DFT results

WMoTe₄ (Pmn2₁, No. 31) by DFT-LDA -> density of states within about 0.4 eV of the Fermi energy 0.342 states/eV per atom
(100) CoCuGe₂ surface (Pmn2₁, No. 31), thickness t = 5.3 Å by DFT (PBE) -> density of states within about 0.4 eV of the Fermi energy 0.633 states/eV per atom
CoNiCu (P3m1) by DFT (PBEsol) -> density of states within about 0.4 eV of the Fermi energy 1.058 states/eV per atom, degree of spin polarisation around EF -61.98 %, maximum local spin moment 1.612 μB
Sc3B5As7P (Pm) by DFT (PBEsol) -> density of states within about 0.4 eV of the Fermi energy 0.279 states/eV per atom, mixing energy relative to Sc₃B₅As₈ and Sc₃B₅P₈ in the Pm structure 8.240 meV atom⁻¹
NbMoSe3Te (P3m1), Fe substituting for Nb, 1 in 4 by LAK -> density of states within about 0.4 eV of the Fermi energy 0.223 states/eV per atom
VNbMo₂O₁₀ (P4mm, No. 99), Vac_O⁰ defect (next to 1 V), 28-atom supercell by PW91 (remark: doubtful) -> density of states within about 0.4 eV of the Fermi energy 0.294 states/eV per atom, degree of spin polarisation around EF 5.96 %
MnCoB₂ (I4̄m2, No. 119), Co_Mn⁰ defect, 32-atom supercell by DFT (PBEsol) -> density of states within about 0.4 eV of the Fermi energy 0.603 states/eV per atom, degree of spin polarisation around EF 11.26 %, total magnetic moment per cell 12.2 μB, maximum local spin moment 1.598 μB
Zr4InAlN2 (P-6m2), neutral Al-on-In antisite, under -2% of biaxial strain in the (0001) plane, 32-atom cell by DFT (PBEsol) -> density of states within about 0.4 eV of the Fermi energy 0.376 states/eV per atom
SrCu2O3 (Pmmn), N substituting for O (6-fold site), 16.7% N by DFT (PBEsol) -> density of states within about 0.4 eV of the Fermi energy 0.387 states/eV per atom
VNbO4 (Cmmm) by DFT (PBE) -> density of states within about 0.4 eV of the Fermi energy 0.532 states/eV per atom, degree of spin polarisation around EF 82.29 %, maximum local spin moment 1.295 μB
SnHfGe2 (R3m) by revPBE -> density of states within about 0.4 eV of the Fermi energy 0.266 states/eV per atom
Nb₂CO (R3̄m, No. 166), Nᵢ⁰ defect, 28-atom supercell by DFT (PBEsol) -> density of states within about 0.4 eV of the Fermi energy 0.318 states/eV per atom